Simulation summary

According to PBEsol (partly with r²SCAN force constants) + T-matrix, V on Si's site in 4H-SiC (P63mc) (4H polytype, quasi-cubic (k) Si site, charge +1) (remark: not checked against measurements; the defect's scattering is probably a little low; a charged defect's resonance can depend on the cell's size; from a small supercell, whose images affect the defect strongly) has a frequency of the lowest phonon-scattering resonance, sharp or broad, determined from scattering phase shifts of 6.5 THz.